We ran r2SCAN on La4Mg3 in Cmmm and found that its average DOS within approximately ±0.4 eV of the Fermi level is 1.353 states/eV per atom.
When a free-standing 2D crystal of Ga2Mn2Se5 in P-3m1 (2 layers) is calculated with LDA (remark: not the ground state), the theoretical VBM–CBM gap is 0.00 eV.
We ran r2SCAN on neutral boron at an interstitial site (B_i) in CrTa7 in R-3m (32-atom cell, Cr-rich) and found that its E_form is -0.58 eV.
When the (110) facet of ordered Ta2W2.5Mo0.5 in P4/mmm (6.8 Å film) is calculated with r2SCAN, the E_vac − EF is 4.79 eV.
When ordered In0.4Ga0.6Sb in F222 is calculated with AM05, the average DOS within approximately ±0.4 eV of the Fermi level is 0.409 states/eV per atom.
We ran HSE06 on a neutral tin vacancy (V_Sn) (next to 2 Ge and 2 Si) in GeSi2Sn3 in I-4m2 (30-atom cell) and found that its theoretical widest DOS gap near the Fermi level EF is 0.271 eV and its theoretical energy gap between occupied and unoccupied states is 0.000 eV.
We ran HSE06 on arsenic at the silicon position (As_Si) in ordered Sn0.25Ge0.625Si0.125 in Pmm2 (1 in 4) and found that its theoretical energy gap between occupied and unoccupied states is 0.000 eV.
When a neutral antimony vacancy (V_Sb) (site 3 of 3) in CaPd3Sb4Sr2 in P-4m2 (30-atom cell, from the pure elements) is calculated with PBEsol, the E_form is 1.73 eV.
We ran SevenNet-l3i5 (machine-learned potential) on Co4Pd in R-3m and found that its elastic constant C44 is 63.52 GPa, its polycrystalline Poisson's ratio ν (Hill average) is 0.333, its polycrystalline P-wave velocity is 5.569 km s⁻¹, its polycrystalline shear wave velocity is 2.784 km s⁻¹ and its ΘD (elastic) is 405.8 K.
When the (001) facet of Mo6TaW5 in Immm (20.1 Å film) is calculated with HSE06 (remark: doubtful), the average DOS within approximately ±0.2 eV of the Fermi level is 0.453 states/eV per atom.
When Sn2Ni4SeS5 in Cm is calculated with r2SCAN, the theoretical VBM–CBM gap is 0.00 eV.
When Sc8Co6GaGe in I4/mmm is calculated with PBEsol, the formation enthalpy is -0.45 eV per atom.
When the (010) facet of HLuOSe in P21/m (7.8 Å film) is calculated with WC, the theoretical VBM–CBM gap is 2.63 eV.
When the (111) facet of IrMn3 in Pm-3m (4.1 Å film) is calculated with PBEsol+SOC, the surface formation energy is 2.56 J/m².
We ran r2SCAN on zinc at the gold position (Zn_Au) in AgAuCuPd in P4mm (1 in 8) and found that its a-axis length is 2.872 angstrom, its lattice parameter c is 7.363 angstrom, its avg. dopant–NN distance (12 neighbors) is 2.780 angstrom and its relative change in volume per atom is -0.825 %.
When the (001) facet of BaCrS2 in P4/nmm (9.0 Å film) is calculated with r2SCAN, the nearest-neighbor distance averaged over all atoms is 2.631 angstrom, the distance between the top and bottom atomic planes of the slab is 6.365 angstrom and the minimum nearest-neighbour distance is 2.399 angstrom.
We ran HSE06 on BeCdMg2S4 in R3m and found that its a-axis length is 3.890 angstrom and its lattice parameter c is 77.59 angstrom.
When PtSe2Te2Zr in P3m1 is calculated with rVV10, the average DOS within approximately ±0.4 eV of the Fermi level is 0.271 states/eV per atom.
When aluminum at the silicon position (Al_Si) (site 2 of 3) in Si6Sr in Cmcm (1 in 36) is calculated with r2SCAN, the a-axis length is 4.458 angstrom, the unit-cell parameter b is 10.32 angstrom, the lattice parameter c is 11.82 angstrom, the avg. dopant–NN distance (4 neighbors) is 2.472 angstrom and the relative change in volume per atom is 0.762 %.
We ran PBEsol on the (010) facet of ordered Ga0.5Al0.5N in Cm (4.7 Å film) and found that its surface formation energy is 2.24 J/m².
We ran PBEsol on As3MoPTa3 in Cm and found that its bulk modulus B0 is 200 GPa.
When AsGa6P4Sb in P1 is calculated with SOGGA (remark: doubtful: it includes the strain energy of another functional's geometry), the excess enthalpy over a mechanical mixture of Cm Ga6P5Sb and Cm Ga6As5Sb is -0.694 meV atom⁻¹.
When Cd substituting for Cu in SrCu2O2 in I41/amd (25% Cd) is calculated with r2SCAN, the relative change in volume per atom is 15.36 %.
When the (110) facet of AgSc4Zn in P4/mmm (9.2 Å film) is calculated with mBEEF, the average DOS within approximately ±0.2 eV of the Fermi level is 1.210 states/eV per atom.